Computed values

[r2SCAN+rVV10] Mg2CdTeSe2 in P63mc, (20-21) slab (remark: perhaps lowered by a distortion): surface energy per unit area = 0.52 J/m²
[PBEsol] HfPtGe in Pnma, (112) surface: surface energy per unit area = 1.84 J/m²
[r2SCAN+rVV10] Hf3ZnO in Cmcm, (001) slab: surface energy per unit area = 2.30 J/m²
[r²SCAN] W11Al4 in P-1, (1-12) slab: surface energy per unit area = 2.86 J/m²